one-shot HSE06 on r²SCAN+rVV10 orbitals and geometries run on substrate-free HfO2 film 6 cation layers thick, cut parallel to the (001) plane of the monoclinic P21/c crystal, 2×1 cell, bare, doped with 2 Nd for Hf and 1 O vacancy per 53 Å² cell, dopants in the outermost cation layer (remark: not checked against measurements; includes a lasting rearrangement of the host) finished: solution energy of neodymium for host + hexagonal Nd2O3 → Nd-doped host + monoclinic HfO2 = -0.577 eV per Nd
r²SCAN+rVV10 run on substrate-free Hf0.5Zr0.5O2 film with a thickness of 6 cation layers, cut parallel to the (001) plane of the polar Pca21 crystal, polar axis c, Hf and Zr in alternate planes, 1×2 cell, with 2 × (OH⁻ added on the positive face and H⁺ added on the negative face), doped with 2 Nd for Hf and 1 O vacancy per 53 Å² cell, dopants in the middle layers (remark: not checked against measurements; the doped film is only metastable; includes a rearrangement of a face) finished: solution energy of neodymium for host + hexagonal Nd2O3 → Nd-doped host + monoclinic HfO2 = 0.037 eV per Nd
LDA on r²SCAN+rVV10 geometries run on a free-standing (-111) film of 6 cation layers cut from monoclinic (P21/c) ZrO2, bare, doped with 2 Nd for Zr and 1 O vacancy per 44 Å² cell, dopants in the outermost cation layer (remark: not checked against measurements) finished: solution energy of neodymium for host + hexagonal Nd2O3 → Nd-doped host + monoclinic ZrO2 = -0.525 eV per Nd, change in E_vac(dopant side) − E_vac(far side) due to doping = -1.25 eV